Simulation summary

[DFT-LDA] ZnBiBr in Cmcm, No. 63: volume = 29.6 Å³/atom
[r²SCAN] NaTiSe2 in I-4m2: net moment = 0.25 μB/atom
[PET-OMAD-S (machine-learned potential)] Ag3Cu in P4/mmm, No. 123: shear modulus (Hill average) = 38.02 GPa, Young's modulus (Hill average) = 103.1 GPa, elastic constant C11 = 178.8 GPa, elastic constant C12 = 75.05 GPa, elastic constant C13 = 106.6 GPa, elastic constant C33 = 143.7 GPa
[AM05] MgSe2 in R-3m, No. 166, +3.6% biaxial strain in the (0001) plane: lowest optical phonon at the zone centre (negative if imaginary) = 76.26 cm⁻¹
[SevenNet-l3i5 (machine-learned potential)] SrYAl3Ga in R3m: bulk modulus = 64 GPa
[r²SCAN] CdHgS2 in I-42d, No. 122, +1% biaxial strain in the (100) plane: energy relative to the unstrained cell = 0.669 meV/atom, mean in-plane stress, positive in tension = 0.414 GPa
[r²SCAN] Cd3Mn3Se4Te2 in P3m1, No. 156, on the lattice of Mg3Mn3Se4Te2: mean distance to the nearest neighbour = 2.577 Å, mean distance from the Cd site to its 4 nearest neighbours = 2.660 Å
[r²SCAN] TiAg3 in P63/mmc, No. 194, +1% biaxial strain in the (0001) plane (remark: doubtful; without LO-TO splitting): top optical phonon = 204 cm-1
[r²SCAN] RbKTl2Br4 in P2/m: highest zone-centre vibration of the computed cell = 112.2 cm⁻¹
[HSE] Pb3MgGeTe5 in R3m, No. 160: volume = 31.2 Å³/atom
[r²SCAN] BeAgAuGeS4 in I-4 (remark: without LO-TO splitting): top optical phonon = 547 cm-1
[DSH] InAl3Ga3P4Sb3 in Cm, No. 8, +3% biaxial strain in the (001) plane, other dimensions held: calculated smallest direct gap = 0.962 eV
[GGA-PBEsol] Sc3SiC in Pm-3m, No. 221: bulk modulus = 116 GPa
[MACE-MPA-0 (machine-learned potential)] ZrBiSe in Immm, No. 71: energy of formation = -0.77 eV/atom
[AM05+SOC] B19 TiAu in Pmma, -1% biaxial strain in the (100) plane: net moment = 0.26 μB/atom
[DFT-LDA] BiSbIn2O6 in Pmn21, No. 31: energy of formation = -1.50 eV/atom